DFT (r2SCAN) run on La4Sn (space group #74) finished: electron occupation of the 5p subshell per tin atom = 2.8, tin 5p band centre (filled states only, Fermi level at zero) = -2.02 eV